First-principles data

P-3m1 Sc2C(0001) on Fm-3m Al(100), fit 4 by r2SCAN+rVV10 => W_sep 3.02 J/m^2, shortest interfacial contact distance 2.91 Å, ΔΦ (film relative to the substrate) 0.0725 eV
CdZnTe2(100) [zincblende (110)]/SrBi2O4(100) stack, lattice match 2 by r2SCAN+rVV10 with HSE06 band edges => valence band lineup (film measured from the substrate) 1.20 eV, conduction band lineup (film measured from the substrate) -0.809 eV
BeO(10-10)/BaCu2Se2(100) stack by r2SCAN+rVV10 with HSE06 band edges => valence band lineup (film measured from the substrate) -4.24 eV, conduction band lineup (film measured from the substrate) 3.67 eV
I4/mmm TiH2(101) on R-3m Ba2PCl(0001) by r2SCAN+rVV10 with HSE06 band edges (remark: this method failed a lab check: a barrier's change between two metals on one substrate) => barrier height ΦBn 1.26 eV, barrier height ΦBp 0.555 eV
AgScSe2(10-10)/TlInSe2(110) stack by r2SCAN+rVV10 with HSE06 band edges => valence band lineup (film measured from the substrate) -0.191 eV, conduction band lineup (film measured from the substrate) 0.212 eV
Na2S5(110)/WSe2(0001) stack by r2SCAN+rVV10 with HSE06 band edges => valence band lineup (film measured from the substrate) -0.173 eV, conduction band lineup (film measured from the substrate) 1.19 eV
F-43m AlSb(110) on R32 Ga7Te10(01-12) by r2SCAN+rVV10 => W_sep 0.577 J/m^2, shortest interfacial contact distance 2.50 Å, interface dipole potential -0.402 eV
La0.5Bi0.5Al0.5Sc0.5O3/KNbO3 heterojunction on a (001) La0.5Bi0.5Al0.5Sc0.5O3 substrate by a dielectric-dependent hybrid + spin-orbit coupling => valence band lineup (first layer measured from the second layer) 0.986 eV, computed bandgap of the first layer 3.71 eV, computed bandgap of the second layer 2.97 eV
monoclinic La2Si2O7 (P2_1/c) by a fit to the RPA's screening (on r2SCAN's bands) => inverse screening length 1.38 Å⁻¹
VN(100)/SrHCl(001) junction by r2SCAN+rVV10 (remark: this method failed a lab check: work of separation) => W_sep 0.426 J/m^2
NiB(010)/LiPb(01-12) junction, lattice match 2 by r2SCAN+rVV10 => W_sep 1.80 J/m^2, shortest interfacial contact distance 2.40 Å, ΔΦ (film relative to the substrate) 1.32 eV
P-3m1 La2O2S(01-11) on P4/nmm PrSF(001) by r2SCAN+rVV10 with HSE06 band edges (remark: 4f levels left out) => valence band lineup (film measured from the substrate) -0.324 eV, conduction band lineup (film measured from the substrate) 1.68 eV
Er/SiGe(100) interface by r²SCAN => specific interface energy γi -3.00 J/m^2
HfSeS/MoSi2N4 van der Waals heterostructure by r2SCAN+rVV10 with HSE06 band edges => conduction band lineup (top layer measured from the bottom layer) -1.18 eV
C2/m Ni3Sn4(001) on P-4m2 InGaAs2(100) [zincblende (110)] by r2SCAN+rVV10 with HSE06 band edges (remark: this method failed a lab check: a barrier's change between two metals on one substrate) => barrier height ΦBn 0.275 eV, barrier height ΦBp 0.284 eV
InOBr/In2Se3-oct van der Waals heterostructure by HSE06 with r2SCAN's spin-orbit shift => computed bandgap of the bottom layer 1.50 eV, computed bandgap of the top layer 3.65 eV